Simulation summary

Formula  Case  Functional  Remark  Result
the aqueous cleavage of the Si-O bond of Si(OH)3-OH by water  1 further explicit water, in pure water, an alternative to the lowest path found, associative path  DLPNO-CCSD(T)/CBS//B3LYP-D4 plus ωB97M-V/SMD solvation  this method missed its lab check  Gibbs energy barrier at 25 °C (largest rise from the reactants or any minimum reached first) 115.3 kJ/mol
aqueous Si–N cleavage in a silicon nitride cluster model (ring Si(NH2)2NH(SiH2NH)3, site Si(NH2)2-NH, etching species HF2⁻)  3 additional explicit water molecules, 1 M etchant, associative pathway, not the lowest path found  r2SCAN-D4/SMD//B3LYP-D4  this method missed its lab check; ωB97M-V's Si-N barriers are far below those from measured etch rates  Gibbs energy barrier at 25 °C (largest rise from the reactants or any minimum reached first) 54.7 kJ/mol
oxidation of the Si-Si bond of cluster-model silicon, SiH3-SiH3, by the HO2⁻ ion in water  alternative path (not the lowest found) via multi-step oxidation, 4 extra explicit waters, 1 M etchant  ωB97M-V/SMD//B3LYP-D4  this method missed its lab check  Gibbs energy barrier at 25 °C (largest rise from the reactants or any minimum reached first) 60.0 kJ/mol
cleavage of the Ti-O bond in Ti(OSiH3)2(OH)-OSiH3 (a model cluster for Ti silicate) by aqueous HCl  1 M pre-complexed etchant, +3 explicit H2O, new metal-ligand bond forms first  r2SCAN-D4/SMD//B3LYP-D4  this method missed its lab check; the metal has fewer neighbors than in many solids, so may react far more easily than its film; the metal may hold too few waters; ωB97M-V's barriers on metals are below measured ones; forms with a further bridge, which can be much lower, were left out  Gibbs energy barrier at 25 °C (largest rise from the reactants or any minimum reached first, even off the path) 53.1 kJ/mol; log10 of the Eyring rate per bond in s⁻¹ (25 °C, 1 mol/L of preassociated etchant) 3.5
the aqueous cleavage of the Si-N bond of Si(NH2)2(OH)-NH2 (a cluster model of silicon nitride) by H2F3⁻  3 further explicit waters, etchant at 1 mol/L, a second alternative to the lowest path found, associative path  ωB97M-V/C-PCM//B3LYP-D4  this method missed its lab check; ωB97M-V's Si-N barriers are far below those from measured etch rates  Gibbs energy barrier at 25 °C (largest rise from the reactants or any minimum reached first) 29.8 kJ/mol
the aqueous oxidation of the Si-Si bond of SiHF2-SiH3 (a cluster model of silicon) by H2O2 with NH3  3 further explicit waters, etchant at 1 mol/L, its parts already together, multistep oxidation  ωB97M-V/C-PCM//B3LYP-D4  this method missed its lab check  Gibbs energy barrier at 25 °C (largest rise from the reactants or any minimum reached first) 32.9 kJ/mol; log10 of the Eyring rate per bond in s⁻¹ (25 °C, 1 mol/L of preassociated etchant) 7.0
breaking of the germanium-oxygen (Ge-O) bond of the GeO2 model cluster Ge(OH)3-OGe(OH)3 by ethanedioic acid in water  3 additional explicit water molecules, 1 M etchant, associative pathway, not the lowest path found  PBE0-D3(BJ)/SMD//B3LYP-D4  this method missed its lab check  Gibbs energy barrier at 25 °C (largest rise from the reactants or any minimum reached first) 49.3 kJ/mol
Si–Si bond oxidation in SiF3-SiH(SiH3)2 (Si cluster model) by aqueous HO2⁻  3 further explicit waters, etchant at 1 mol/L, a second alternative to the lowest path found, multistep oxidation  ωB97M-V/C-PCM//B3LYP-D4  this method missed its lab check; rough, as a constrained structure stands in for a saddle  Gibbs energy barrier at 25 °C (largest rise from the reactants or any minimum reached first) 70.1 kJ/mol
Si–Ge bond cleavage in SiH2(GeH3)-GeH3 (a cluster model of SiGe) by OH⁻ in aqueous solution  extra explicit waters: 6, etchant: 1 M, mechanism: associative  LC-ωPBE-D3(BJ)/SMD//B3LYP-D4  this method missed its lab check; ωB97M-V's barriers for Ge and SiGe are far above those from measured etch rates  Gibbs energy barrier at 25 °C (largest rise from the reactants or any minimum reached first) 69.9 kJ/mol; log10 of the Eyring rate per bond in s⁻¹ (25 °C, 1 mol/L of etchant) 0.6
the aqueous cleavage of the In-N bond of In(OH)F(H2O)-NHIn(OH)2(H2O) (a cluster model of InN) by H2O2 (keeping its O-O bond)  3 further explicit waters, etchant at 1 mol/L, a path on which the metal first binds the new group  r2SCAN-D4/SMD//B3LYP-D4  this method missed its lab check; the metal has fewer neighbors than in many solids, so may react far more easily than its film; the metal may hold too few waters; ωB97M-V's barriers on metals are below measured ones; forms with a further bridge, which can be much lower, were left out  Gibbs energy barrier at 25 °C (largest rise from the reactants or any minimum reached first, even off the path) 62.5 kJ/mol; log10 of the Eyring rate per bond in s⁻¹ (25 °C, 1 mol/L of etchant) 1.8
the aqueous cleavage of the Si-As bond of SiH2(OH)-AsH2 (a cluster model of arsenic-doped silicon) by water (helped by H3PO4)  3 further explicit waters, etchant at 1 mol/L, direct path with no adduct  LC-ωPBE-D3(BJ)/SMD//B3LYP-D4  this method missed its lab check  Gibbs energy barrier at 25 °C (largest rise from the reactants or any minimum reached first) 67.6 kJ/mol; log10 of the Eyring rate per bond in s⁻¹ (25 °C, 1 mol/L of etchant) 1.0
the aqueous cleavage of the Si-Si bond of SiH2(SiH3)-SiH3 (a cluster model of silicon) by OH⁻  1 further explicit water, etchant at 1 mol/L, associative path  ωB97M-V/SMD//B3LYP-D4  this method missed its lab check; the vibrations don't confirm a saddle; with so few waters the barrier may be far off  Gibbs energy barrier at 25 °C (largest rise from the reactants or any minimum reached first) 32.7 kJ/mol; log10 of the Eyring rate per bond in s⁻¹ (25 °C, 1 mol/L of etchant) 7.1; log10 of the second-order Eyring rate constant per bond in L mol⁻¹ s⁻¹ (25 °C, dilute limit) 7.1
oxidative attack of peracetic acid on the Si–Sn bond of SiH3–SnH3 (a cluster mimicking SiGeSn) in aqueous medium  3 further explicit waters, etchant at 1 mol/L, a second alternative to the lowest path found, multistep oxidation  LC-ωPBE-D3(BJ)/SMD//B3LYP-D4  this method missed its lab check; rough, as a constrained structure stands in for a saddle  Gibbs energy barrier at 25 °C (largest rise from the reactants or any minimum reached first) 136.4 kJ/mol
Si-C bond rupture in the SiF3-CH2OH model cluster by HF2⁻(aq), representing a pristine or plasma-processed low-k film  extra explicit waters: 3, etchant: 1 M, mechanism: associative  ωB97M-V/SMD//B3LYP-D4  this method missed its lab check  Gibbs energy barrier at 25 °C (largest rise from the reactants or any minimum reached first) 105.0 kJ/mol; log10 of the Eyring rate per bond in s⁻¹ (25 °C, 1 mol/L of etchant) -5.6; log10 of the second-order Eyring rate constant per bond in L mol⁻¹ s⁻¹ (25 °C, dilute limit) -1.8
breaking of the Hf-O bond in a cluster model of HfO2, Hf(OH)F2-OHf(OH)3, on reaction with H3PO4 in the aqueous phase  3 further explicit waters, etchant at 1 mol/L, a second alternative to the lowest path found, a path on which the metal first binds the new group  r2SCAN-D4/SMD//B3LYP-D4  this method missed its lab check; rough, as a constrained structure stands in for a saddle; the metal has fewer neighbors than in many solids, so may react far more easily than its film; the metal may hold too few waters; ωB97M-V's barriers on metals are below measured ones; forms with a further bridge, which can be much lower, were left out  Gibbs energy barrier at 25 °C (largest rise from the reactants or any minimum reached first) 47.5 kJ/mol
aqueous oxidation of the Si-Sb bond of SiH2(OH)-SbH2 (a cluster model of antimony-doped silicon) by H2O2 with HF  3 further explicit waters, etchant at 1 mol/L, its parts already together, a second alternative to the lowest path found, multistep oxidation  PBE0-D3(BJ)/SMD//B3LYP-D4  this method missed its lab check  Gibbs energy barrier at 25 °C (largest rise from the reactants or any minimum reached first) 83.9 kJ/mol
Si-Si bond cleavage in Si(OH)3-Si(SiH3)3 (a cluster model of silicon) by HF in aqueous solution  extra explicit waters: 3, etchant: 1 M, mechanism: associative  r2SCAN-D4/SMD//B3LYP-D4  this method missed its lab check  Gibbs energy barrier at 25 °C (largest rise from the reactants or any minimum reached first) 49.1 kJ/mol; log10 of the Eyring rate per bond in s⁻¹ (25 °C, 1 mol/L of etchant) 4.2
aqueous cleavage of the Ge-Ge bond of GeH-Ge at a corner of a ten-atom cage cut from germanium and capped with H, as on a (111) face (a cluster model of germanium) by water  extra explicit H2O: 3, medium: pure water, mechanism: direct with no adduct  r2SCAN-D4/SMD//B3LYP-D4  this method missed its lab check; rough, as its top isn't a saddle; ωB97M-V's barriers for Ge and SiGe are far above those from measured etch rates  Gibbs energy barrier at 25 °C (largest rise from the reactants or any minimum reached first) 164.2 kJ/mol; log10 of the Eyring rate per bond in s⁻¹ (25 °C, in pure water) -16.0
breaking of the In-O bond in a cluster model of In2O3, In(OH)2(H2O)-OIn(OH)2(H2O), on reaction with H2SO4 in the aqueous phase  1 M pre-complexed etchant, +3 explicit H2O, new metal-ligand bond forms first  PBE0-D3(BJ)/SMD//B3LYP-D4  this method missed its lab check; the metal has fewer neighbors than in many solids, so may react far more easily than its film; the metal may hold too few waters; ωB97M-V's barriers on metals are below measured ones; forms with a further bridge, which can be much lower, were left out  Gibbs energy barrier at 25 °C (largest rise from the reactants or any minimum reached first) 57.5 kJ/mol; log10 of the Eyring rate per bond in s⁻¹ (25 °C, 1 mol/L of preassociated etchant) 2.7
Si–O bond cleavage in Si(OH)2F-OSi(OH)3 (a cluster model of SiO2) by HF2⁻ in aqueous solution  extra explicit waters: 6, etchant: 1 M, mechanism: associative  r2SCAN-D4/SMD//B3LYP-D4  this method missed its lab check  Gibbs energy barrier at 25 °C (largest rise from the reactants or any minimum reached first) 43.1 kJ/mol; log10 of the Eyring rate per bond in s⁻¹ (25 °C, 1 mol/L of etchant) 5.2
HF-induced splitting of Ge(SiH3)2(OH)-SiH3 (SiGe model cluster) at its Ge–Si bond with H3O⁺ as co-reactant under aqueous conditions  extra explicit H2O: 3, etchant: 1 mol/L, preassociated, pathway: direct, no adduct  PBE0-D3(BJ)/SMD//B3LYP-D4  this method missed its lab check; ωB97M-V's barriers for Ge and SiGe are far above those from measured etch rates  Gibbs energy barrier at 25 °C (largest rise from the reactants or any minimum reached first) 163.5 kJ/mol; log10 of the Eyring rate per bond in s⁻¹ (25 °C, 1 mol/L of preassociated etchant) -15.8
Ge–N bond cleavage in GeF3-NHGe(OH)3 (a cluster model of the oxidized germanium nitride surface) by F⁻ in aqueous solution  extra explicit waters: 3, etchant: 1 M, mechanism: associative  PBE0-D3(BJ)/SMD//B3LYP-D4  this method missed its lab check  Gibbs energy barrier at 25 °C (largest rise from the reactants or any minimum reached first) 47.1 kJ/mol; log10 of the Eyring rate per bond in s⁻¹ (25 °C, 1 mol/L of etchant) 4.5
aqueous cleavage of the Si-P bond of SiH2(OH)-PH2 (a cluster model of phosphorus-doped silicon) by HF with H3O⁺  3 additional explicit water molecules, 1 M preassociated etchant, direct pathway without an adduct, not the lowest pathway found  PBE0-D3(BJ)/SMD//B3LYP-D4  this method missed its lab check; rough, as a constrained structure stands in for a saddle  Gibbs energy barrier at 25 °C (largest rise from the reactants or any minimum reached first) 64.2 kJ/mol
Ti-O hydrolysis step in acidic wet etching of TiO2 (modeled by the Ti(OH)3-OTi(OH)3 cluster) with aqueous H3O⁺  3 additional explicit water molecules, 1 M etchant, hydrolysis  ωB97M-V/SMD//B3LYP-D4  this method missed its lab check; the metal has fewer neighbors than in many solids, so may react far more easily than its film; the metal may hold too few waters; ωB97M-V's barriers on metals are below measured ones; forms with a further bridge, which can be much lower, were left out  Gibbs energy barrier at 25 °C (largest rise from the reactants or any minimum reached first) 39.9 kJ/mol